Calculations on Zn3CdSSe3 (R3m) (+1% uniaxial strain along [1-100]) with PBEsol yield a calculated E_g of 1.00 eV.